Calculations on hexagonal Te2 Zr1 in P63mc with r²SCAN+rVV10 yield a mean atoms-in-molecules (AIM) basin volume for Zr of 15.0 Å3 and a mean atoms-in-molecules (AIM) basin volume for Te of 40.0 Å3. With r²SCAN+U, we obtain for monoclinic Ni2 O15 V8 in C2/c a mean atoms-in-molecules (AIM) basin volume for Ni of 8.7 Å3, a mean atoms-in-molecules (AIM) basin volume for V of 7.6 Å3 and a mean atoms-in-molecules (AIM) basin volume for O of 11.4 Å3. With r2SCAN, we obtain for orthorhombic Ga7 Mn5 Zr1 in Imm2 a mean atoms-in-molecules (AIM) basin volume for Zr of 15.6 Å3, a mean atoms-in-molecules (AIM) basin volume for Mn of 12.8 Å3 and a mean atoms-in-molecules (AIM) basin volume for Ga of 16.5 Å3. With r2SCAN, we obtain for orthorhombic Au1 Pt5 Zn2 in Pbam a mean atoms-in-molecules (AIM) basin volume for Pt of 16.8 Å3, a mean atoms-in-molecules (AIM) basin volume for Au of 16.8 Å3 and a mean atoms-in-molecules (AIM) basin volume for Zn of 10.0 Å3. Calculations on V6MoRh in Cmmm with r2SCAN yield a mean atoms-in-molecules (AIM) basin volume for V of 11.7 Å3, a mean atoms-in-molecules (AIM) basin volume for Mo of 17.9 Å3 and a mean atoms-in-molecules (AIM) basin volume for Rh of 19.8 Å3. Calculations on triclinic C8H7BF4O2Si in P-1 with r²SCAN+rVV10 yield a mean atoms-in-molecules (AIM) basin volume for H of 6.2 Å3, a mean atoms-in-molecules (AIM) basin volume for Si of 4.3 Å3, a mean atoms-in-molecules (AIM) basin volume for B of 2.1 Å3, a mean atoms-in-molecules (AIM) basin volume for C of 10.7 Å3, a mean atoms-in-molecules (AIM) basin volume for O of 18.8 Å3 and a mean atoms-in-molecules (AIM) basin volume for F of 16.0 Å3. Calculations on YMg14Fe in Amm2 with r2SCAN yield a mean atoms-in-molecules (AIM) basin volume for Y of 21.6 Å3, a mean atoms-in-molecules (AIM) basin volume for Mg of 19.4 Å3 and a mean atoms-in-molecules (AIM) basin volume for Fe of 53.3 Å3. With r2SCAN, we obtain for MnFeP2 in P21/m a mean atoms-in-molecules (AIM) basin volume for Mn of 9.3 Å3, a mean atoms-in-molecules (AIM) basin volume for Fe of 9.5 Å3 and a mean atoms-in-molecules (AIM) basin volume for P of 14.3 Å3. Calculations on Ba2ZnF7 in C2/c with r2SCAN yield a mean atoms-in-molecules (AIM) basin volume for Ba of 23.4 Å3, a mean atoms-in-molecules (AIM) basin volume for Zn of 8.7 Å3 and a mean atoms-in-molecules (AIM) basin volume for F of 14.5 Å3. Calculations on hexagonal Cu2 Hf3 In3 in P-62m with r2SCAN yield a mean atoms-in-molecules (AIM) basin volume for Hf of 16.1 Å3, a mean atoms-in-molecules (AIM) basin volume for Cu of 17.4 Å3 and a mean atoms-in-molecules (AIM) basin volume for In of 23.2 Å3. Calculations on tetragonal Np1 O4 Tl2 in I4/mmm with r²SCAN+U yield a mean atoms-in-molecules (AIM) basin volume for Tl of 29.7 Å3, a mean atoms-in-molecules (AIM) basin volume for Np of 13.7 Å3 and a mean atoms-in-molecules (AIM) basin volume for O of 14.4 Å3. With r2SCAN, we obtain for monoclinic Ag1 O3 P1 in P21/c a mean atoms-in-molecules (AIM) basin volume for Ag of 19.2 Å3, a mean atoms-in-molecules (AIM) basin volume for P of 2.9 Å3 and a mean atoms-in-molecules (AIM) basin volume for O of 14.5 Å3.